{"formula": "Hf(H3SiO4)2(OH)4²⁻ ion in water solution", "case": "octahedral, singlet, ligand bound by 2 O, protonated at O ×6; ligand, in any protonation state: silicate", "xc": "ωB97M-V/SMD//B3LYP-D4 with no outer waters", "Hf partial atomic charge (IAO) [e]": 1.65, "mean IAO group charge of a coordinated H3SiO4 unit [e]": -0.78, "average IAO charge per hydroxide ligand [e]": -0.52, "highest IAO charge on any H atom [e]": 0.417}